First-principles data

| formula | symmetry | case | theory | remark | result |
|---|---|---|---|---|---|
| InRuO4 | P2_1/c | 300 K | r²SCAN | - | phonon frequency below which 50% of the heat is carried for a grain size of 100 nm 108 cm-1; phonon frequency below which 90% of the heat is carried for a grain size of 100 nm 244 cm-1 |
| α-Ta2C | - | - | PBEsol+SOC | - | highest phonon energy ħω_max 86 meV |
| AgInSe2 | Pna21 | holes | r2SCAN+SOC | The undoped crystal's own electrons and holes change the coefficient by 10 μV/K or more up to 10¹⁸ per cm³ at 600 K and up to 10¹⁹ at 900 K, and the second set's often at heavier doping and lower temperature too. Those values, of which some even have their sign reversed, hang on the gap, and on giving electrons and holes the same relaxation time. r2SCAN usually makes a gap too narrow. HSE06 gives these bands a gap of 0.99 eV | thermoelectric power at 300 K and a carrier density of 1e+18 cm⁻³ 464 μV K⁻¹; thermoelectric power at 300 K and a carrier density of 1e+19 cm⁻³ 275 μV K⁻¹; thermoelectric power at 300 K and a carrier density of 1e+20 cm⁻³ 132 μV K⁻¹; thermoelectric power at 300 K and a carrier density of 1e+21 cm⁻³ 53 μV K⁻¹ |
| rock-salt NiO | - | O 1s core electrons | r2SCAN+U | - | binding energy below the valence band edge 528.66 eV |
| Zn2VO(PO4)2 | I4cm | P 2p core electrons, reference: CoP, in space group 62 | r²SCAN | - | binding energy below the valence band edge 132.71 eV; binding energy shift ΔEB 3.21 eV; initial-state CLS 0.52 eV; final-state part of the XPS binding energy shift 2.69 eV |
| β-PbO2 | P4_2/mnm | - | r²SCAN | - | DOS-weighted average phonon frequency ωav 296 cm-1; TD derived from the average phonon frequency 568 K; largest gap in the phonon spectrum 80 cm-1; zero-point vibrational energy 55.1 meV atom⁻¹; isochoric specific heat capacity (298 K) 0.255 J/(g K) |
| ScFe6Sn6 | P6/mmm | - | PBEsol | - | current-weighted electron mean free path at 300 K 2.3 nm; absolute spin polarisation of the current 0.0 % |
| CuAl | Cmcm | - | r²SCAN | - | dimensionless electron–phonon coupling (EPC) strength λ 0.31; proportion of the total e-ph coupling strength λ carried by the three lowest-lying branches 49 %; superconducting critical temperature Tc 0.00 K; anisotropic Tc 0.00 K; Sommerfeld constant γ including the electron-phonon factor (1 + λ) 1.5 mJ/(K² mol of formula units); total DOS at the Fermi level (both spins) 0.24 per eV per atom |
| BaY2F8 | C2/m | - | r²SCAN | - | isochoric specific heat capacity (298 K) 0.513 J/(g K) |
| Y3BiO3 | C2/m | n-type carriers | HSE06+SOC | - | highest power factor normalised by the relaxation time at 300 K 14 ×10¹⁰ W/(m K² s); highest power factor normalised by the relaxation time at 600 K 20 ×10¹⁰ W/(m K² s); highest power factor normalised by the relaxation time at 900 K 25 ×10¹⁰ W/(m K² s) |
| SrPdWO6 | P312 | - | r²SCAN | - | mean energy of the longitudinal polar phonons 51 meV |
| CsCl-type YbAg | - | - | r²SCAN | - | electronic density of states N(EF) with SO coupling 1.82 per eV per atom |
| Li2ZnGeS4 | Pc | n-type carriers | r2SCAN+SOC | - | thermoelectric power at 300 K and a carrier density of 1e+18 cm⁻³ -650 μV K⁻¹; thermoelectric power at 300 K and a carrier density of 1e+19 cm⁻³ -452 μV K⁻¹; thermoelectric power at 300 K and a carrier density of 1e+20 cm⁻³ -256 μV K⁻¹; thermoelectric power at 300 K and a carrier density of 1e+21 cm⁻³ -74 μV K⁻¹ |
| La4N2S3 | Pnnm | - | HSE06+SOC | - | intrinsic thermopower at 900 K -282 μV K⁻¹ |
| Bi3SeS3 | P2_1/m | - | HSE06+SOC | - | undoped Seebeck coefficient at 300 K in the density-of-states scattering model -2 μV K⁻¹; undoped Seebeck coefficient at 600 K in the density-of-states scattering model 3 μV K⁻¹; undoped Seebeck coefficient at 900 K in the density-of-states scattering model 9 μV K⁻¹ |
| Gd3AuO6 | P-1 | 300 K | r²SCAN | - | median mean free path of heat-carrying phonons 99 nm; median vg (heat carriers) 2.7 km/s; median lifetime of the phonons responsible for heat conduction 30 ps |